Task: estimate the PBE+D3(BJ) result for Sb2STe2 [#160].
Answer: lowest optical phonon at the zone centre (negative if imaginary) 51.92 cm⁻¹